Compound	Symmetry	System	Method	Remark	Result	expt.
Mn2FeGa3	Cmce	(001) surface plane	r2SCAN	-	surface energy σ 1.40 J/m2	-
B27-titanium monoboride	-	-	r2SCAN+rVV10	-	density 4.62 g cm⁻³; energy relative to competing phases -19 meV/atom; cohesive energy of the solid 6.52 eV/atom; electronic DOS g(E_F) 0.45 per eV per atom	density = 4.57 g/cm³, cohesive energy = 279 kcal/mol (298 K)
Fe2Co3Al	P-3m1	-	r2SCAN	-	mean E_vac for a set of vacancies 1.96 eV	-
Rb2HgCl2F2	I4/mmm	-	HSE06	-	calculated band gap 3.59 eV	-
Cu2HgSnTeSe3	Cm	(20-1) surface	r2SCAN	-	surface energy σ 0.35 J/m2	-
MgNi3C	Pm-3m	(110) surface plane, non-spin-polarized	PBEsol	-	WF 4.58 eV	-
Bi3SbSe6	R-3m	-	r2SCAN+rVV10	-	volume 28.6 Å^3/atom	-
CaTm2Te4	P2/m	-	HSE06	4f levels left out	calculated direct gap E_g^dir 1.22 eV; calculated fundamental gap including spin–orbit effects 0.91 eV	-
cubic Sc3In	-	-	r2SCAN	-	modulus of rigidity (G) 44 GPa; E-modulus 107 GPa	-
ZrCoCu	Imma	(101) surface plane	r2SCAN	-	surface energy σ 2.03 J/m2	-
Pb7MnSn8Te16	Cm	-	r2SCAN	-	volume 33.4 Å^3/atom	-
Mo2RuB2	Pnnm	(100) surface	r2SCAN	-	surface energy σ 3.24 J/m2	-
Ba8CoNb6O24	P-3m1	double counting: following, kelvin: 600	r2SCAN+DMFT at 600 K	-	magnetic-ion PDOS normalized to the total DOS at the poorer DMFT gap edge (0 when the gap is absent or determined by a wide band) 0.00 %	-
TiNb31N32	Pm-3m	(100) surface plane	r2SCAN	-	surface energy σ 1.11 J/m2	-
Ca2BiVO6	Cmc21	-	r2SCAN	-	volume 14.7 Å^3/atom	-
Ba3Co8Rh2O17	R-3m	-	r2SCAN	-	volume 11.3 Å^3/atom	-